{"compound": "H solute atom at the Σ9 (221) symmetric tilt grain boundary about the [1-10] axis in body-centred cubic Mo", "system": "one solute per 0.89 nm² of boundary area", "method": "PBEsol", "remark": "the same calculation in r2SCAN missed its lab check", "lowest segregation energy, referenced to an interstitial site in bulk Mo (negative values favour segregation) [eV]": -0.92}